As3 Bi1 Ga4 in Pmm2, no. 25 ((001) plane strained biaxially by +1.5%, remaining dimensions unchanged) was studied in LAK, where its density of states within about 0.2 eV of the Fermi energy equals 0.005 states/eV per atom. Within r2SCAN, Mo1 Pt2 W1 in Pmm2, no. 25 is found to have a density of states within about 0.2 eV of the Fermi energy of 0.619 states/eV per atom and a mean Fermi velocity ⟨vF⟩ of 4.121 10⁵ m/s. Mo2Ta2CN3 in P3m1 was studied in TPSS, where its density of states within about 0.2 eV of the Fermi energy equals 0.304 states/eV per atom. Within vdW-DF, Fe1 Ni1 in P4/nmm, no. 129 ((110) plane strained biaxially by +2%, remaining dimensions unchanged) is found to have a density of states within about 0.2 eV of the Fermi energy of 0.908 states/eV per atom, a mean Fermi velocity ⟨vF⟩ of 3.038 10⁵ m/s, a spin polarisation in the vicinity of the Fermi level of -59.75 % and a maximum atom-resolved spin moment of 2.655 μ_B. As measured, unstrained Fe0.5Ni0.5 (alloy, Fm-3m) has an ordered moment of 2.6 μB (for Fe, neutron diffraction and magnetometry).